{"compound": "solid Fe(C11H11ClSi) (C11H11ClSi has SMILES C[Si](Cl)(c1ccc[cH-]1)c1ccc[cH-]1)", "system": "Cc molecular solid, Z(prim) = 2", "method": "rev-vdW-DF2", "mean Fe-C bond length [Å]": 2.036, "shortest intermolecular C-H contact [Å]": 2.59, "shortest intermolecular Cl-H contact [Å]": 2.72, "shortest intermolecular C-C contact [Å]": 3.44, "shortest intermolecular Fe-C contact [Å]": 4.15}